[r²SCAN] intermetallic GdTaOs2 in Fm-3m, No. 225: mass per unit volume = 16.89 g/cc, energy of cohesion = 7.17 eV/atom, electronic DOS g(E_F) = 0.154 per eV per atom
[r²SCAN] SrSi2O5 in Pmn21: mass per unit volume = 3.34 g/cc, E_hull (compound itself excluded from the hull) = 27 meV per atom, energy of cohesion = 6.32 eV/atom
[r2SCAN+U] Mo2Fe2MgO8Cl2 in C2/m, No. 12: mass per unit volume = 3.48 g/cc, E_hull (compound itself excluded from the hull) = 15 meV per atom
[r2SCAN+U] Mn2O3 (manganese oxide) in Pca21, No. 29: mass per unit volume = 5.27 g/cc; vs measured: Mn2O3 (phase not stated): density 4940 kg/m³
[r²SCAN] NaLiO (sodium lithium oxide) in R-3, No. 148: mass per unit volume = 2.30 g/cc, energy of cohesion = 3.35 eV/atom
[PBE] NaCl-type SnAs: mass per unit volume = 6.58 g/cc, E_hull (compound itself excluded from the hull) = 10 meV per atom, energy of cohesion = 3.13 eV/atom, electronic DOS g(E_F) = 0.33 per eV per atom
[r2SCAN+U] LiMgFeF6 in Cmm2: mass per unit volume = 3.41 g/cc, E_hull (compound itself excluded from the hull) = 25 meV per atom
[PBE] Heusler Ru2TiSn in Fm-3m: mass per unit volume = 9.82 g/cc, E_hull (compound itself excluded from the hull) = -112 meV per atom, energy of cohesion = 6.04 eV/atom, electronic DOS g(E_F) = 0.04 per eV per atom
[r²SCAN] intermetallic NbMoBe4 in P63mc, No. 186: mass per unit volume = 5.67 g/cc, E_hull (compound itself excluded from the hull) = -11 meV per atom, energy of cohesion = 4.84 eV/atom, electronic DOS g(E_F) = 0.31 per eV per atom
[r²SCAN] alpha-Cu2BaS2: mass per unit volume = 5.67 g/cc, E_hull (compound itself excluded from the hull) = 3 meV per atom, energy of cohesion = 4.27 eV/atom
[r2SCAN+rVV10] VBr3 (vanadium bromide) in C2/m, No. 12: mass per unit volume = 4.40 g/cc, energy of cohesion = 3.50 eV/atom; vs measured: VBr3 (BiI3 type, R-3): density 4.2 g/cm³ (298 K, pycnometer); VBr3 (R-3): cohesive energy 3.36 eV per atom (heats of formation)
[r2SCAN+U] Cr4Si3F24 in R-3, No. 148: mass per unit volume = 3.56 g/cc, E_hull (compound itself excluded from the hull) = 67 meV per atom